Simulation summary

formula, space group, theory, remark, bulk-to-shear modulus ratio, P-wave velocity V_P [km s⁻¹], transverse acoustic velocity [km s⁻¹], mean sound velocity v_m [km s⁻¹], Θ_D [K], "κ_ph,min [W/m-K]"
ZnPdCa₂, "P2₁/m, no. 11", r²SCAN, "metallic, and in good metals electrons carry most of the heat", 2.25, 3.98, 2.10, 2.35, 240, 0.53
RhRuNiTi, "Pmmm, no. 47", r²SCAN, "metallic, and in good metals electrons carry most of the heat", 2.21, 6.31, 3.36, 3.75, 473, 1.3
FeAs₄F₁₈, "P2₁/c, no. 14", r2SCAN+U+rVV10, -, 1.90, 2.98, 1.65, 1.84, 230, 0.61
Pt₅Rh₃, "P4/mmm, no. 123", r²SCAN, "metallic, and in good metals electrons carry most of the heat", 2.54, 4.66, 2.37, 2.65, 322, 0.87
PbFe₃O₁₃P₃, "P2₁/m, no. 11", r2SCAN+U, -, 2.16, 5.77, 3.09, 3.45, 442, 1.2
Pt₇Pd₂Sr₃, "R3̄m, no. 166", r²SCAN, "metallic, and in good metals electrons carry most of the heat", 2.38, 4.10, 2.13, 2.38, 265, 0.65
Zn₅Zr₄Sc, "P4/mmm, no. 123", r²SCAN, "metallic, and in good metals electrons carry most of the heat", 2.22, 5.07, 2.69, 3.00, 339, 0.84
InAg₅La₆, "Cmmm, no. 65", r²SCAN, "metallic, and in good metals electrons carry most of the heat", 3.15, 3.20, 1.51, 1.70, 166, 0.37